Computed values

Cu₄Si (I4/m) (uniaxial strain ε = +2.25% along [001]) was studied in r²SCAN, where its min. optical phonon freq. at Γ (imag. as negative) equals 131.3 cm^-1. Within SOGGA, Al₄P₃Sb (R3m) (+2.4% [0001] uniaxial strain, lateral dimensions fixed) is found to have a DOS within ~0.2 eV of E_F of 0.082 states/eV per atom, an E_strain of 5.670 meV/atom and a σ_uniaxial (tensile > 0) of 3.404 GPa. Within GGA-PBEsol, BaMgAg2Te2F2 (P4mm) is found to have an enthalpy of formation of -1.6 eV per atom. rock-salt ScSe (Fm-3m) (-2% biaxial strain in the (001) plane) was studied in r²SCAN, where its crystal density equals 5.242 g/cc, its mean nearest-neighbour (NN) spacing equals 2.675 Å, its d_min(Sc–first shell) equals 2.675 Å, its first-shell Sc bond distance (max.) equals 2.742 Å and its lattice strain Δd/d_0 of the (001) planes equals 0.447 %. PtMg₂Sr (R3m) was studied in GGA-PBEsol, where its DOS within ~0.2 eV of E_F equals 0.551 states/eV per atom, its mean magnitude of the group velocity on the Fermi surface equals 5.825 10⁵ m/s, its polycrystalline shear modulus in the Voigt-Reuss-Hill approximation equals 16.05 GPa, its VRH-averaged elastic modulus E equals 42.62 GPa, its C11 equals 79.49 GPa and its C12 equals 47.22 GPa. CuPtBa (P6̄m2) (keeping the BaPtZn lattice) was studied in HSE, where its calculated band gap equals 0.0 eV. Within optB88-vdW, SnSb₂O₆ (C2/c) (remark: doubtful: it includes the strain energy of another functional's geometry) is found to have an enthalpy of formation of -1.5 eV per atom. Within r²SCAN, zeta′-SnAu₅ (at a pressure of 5 GPa) is found to have a calculated band gap of 0.0 eV. In the lab, SnAu5 (R32) at ambient pressure shows a band gap of 0 eV (a metal, no gap).